Calculated properties

According to G0W0 from r²SCAN, RhPS (space group R3, rhombohedral) has a minimum direct G0W0 band gap (r2SCAN starting point) of 2.42 eV and a difference between the direct and fundamental band gaps (G0W0 from r2SCAN) of 0.26 eV.